Simulation summary

- C (carbon) (Fd$\bar{3}$m), Sn-vacancy pair (Sn$_\text{C}$–Va$_\text{C}$), spin-1 center with charge 0, near-D$_{3d}$ configuration: PBEsol on HSE06 geometries (remark: such values missed their lab check; not corrected for spin contamination) ZFS parameter D (spin-spin only) 780 MHz, magnitude of the spin-spin contribution to the fine-structure parameter E 0.00 MHz